r²SCAN's bands fitted to HSE06's (with spin-orbit coupling) gives ordered In0.5Al0.5Sb [I-42d, #122] (temperature: 900, bands: hse06, carriers: holes, doping: 19) an energy gap E_g of the band structure used, at the HSE06+SOC level of 1.15 eV.

r2SCAN gives Zr5Y3O3N4 [R3m, #160] a calculated bandgap of 0.00 eV.

r2SCAN predicts that AuPd3Mg2 [P4/mmm, #123] has a cell volume per atom of 16.0 Å³ per atom.

HSE06 gives Zr3Y4O12 [P-1, #2] a calculated bandgap of 5.83 eV.